Q: What does WC give for a sheet of PbSe?
A: The average in-plane Young's modulus Y_2D is 53.38 N/m.

Task: estimate the PET-MAD-S 1.6 (machine-learned potential) result for a 2D sheet of WO2.
Answer: average in-plane Young's modulus Y_2D 230.6 N/m

Task: estimate the SevenNet-0 (machine-learned potential) result for a 2D sheet of BiSbSeTe2.
Answer: average in-plane Young's modulus Y_2D 30.55 N/m

Task: estimate the CHGNet 0.3.0 (machine-learned potential) result for a 2D sheet of ordered ReS0.5Se1.5 (remark: doubtful: the cells may differ in a second way, such as a distortion that only some of them made, so their differences needn't come from the stated change).
Answer: average in-plane Young's modulus Y_2D 21.07 N/m

Q: What does PBEsol give for a 2D sheet of MgAl2S4?
A: The average in-plane Young's modulus Y_2D is 109.5 N/m.

Q: What does PBE give for a 2D sheet of MoSSe?
A: The average in-plane Young's modulus Y_2D is 112.8 N/m.

Task: estimate the CHGNet 0.3.0 (machine-learned potential) result for a sheet of GaTe.
Answer: average in-plane Young's modulus Y_2D 14.84 N/m

Q: What does Stillinger-Weber (force field) give for a sheet of W2Se3Te?
A: The average in-plane Young's modulus Y_2D is 113.3 N/m.

Q: What does revPBE give for a 2D sheet of MoTe2?
A: The average in-plane Young's modulus Y_2D is 77.16 N/m.

Task: estimate the PBE+D3(BJ) result for a sheet of CdBr2.
Answer: average in-plane Young's modulus Y_2D 24.86 N/m

Q: What does LDA give for a 2D sheet of InTe?
A: The average in-plane Young's modulus Y_2D is 46.39 N/m.

Q: What does SevenNet-l3i5 (machine-learned potential) give for a 2D sheet of NbTe2?
A: The average in-plane Young's modulus Y_2D is 30.68 N/m.

Q: What does PBE give for a sheet of MoSe2?
A: The average in-plane Young's modulus Y_2D is 103.4 N/m.

Q: What does PBE+D3(BJ) give for a sheet of Ga2SeS?
A: The average in-plane Young's modulus Y_2D is 71.14 N/m.

Q: What does PET-OMAD-S (machine-learned potential) give for a 2D sheet of GeSe?
A: The average in-plane Young's modulus Y_2D is 38.18 N/m.

Q: What does PET-OMAD-S (machine-learned potential) give for a 2D sheet of SnI2?
A: The average in-plane Young's modulus Y_2D is 12.79 N/m.

Task: estimate the PBE result for a 2D sheet of SnSe.
Answer: average in-plane Young's modulus Y_2D 26.20 N/m

Task: estimate the PBE result for a 2D sheet of SnCl2.
Answer: average in-plane Young's modulus Y_2D 16.18 N/m

Task: estimate the PBE result for a 2D sheet of HfSe2.
Answer: average in-plane Young's modulus Y_2D 69.93 N/m

Task: estimate the PBEsol result for a 2D sheet of Si.
Answer: average in-plane Young's modulus Y_2D 70.36 N/m

Task: estimate the rVV10 result for a 2D sheet of SnSb2Se2Te2.
Answer: average in-plane Young's modulus Y_2D 73.57 N/m

Q: What does PBE give for a 2D sheet of GeS (remark: doubtful: it relaxed to a cell whose proportions differ from the given one's by over 8%)?
A: The average in-plane Young's modulus Y_2D is 21.78 N/m.

Q: What does SevenNet-l3i5 (machine-learned potential) give for a 2D sheet of Bi2Te3?
A: The average in-plane Young's modulus Y_2D is 15.11 N/m.

Task: estimate the PBEsol result for a 2D sheet of WTe2.
Answer: average in-plane Young's modulus Y_2D 95.86 N/m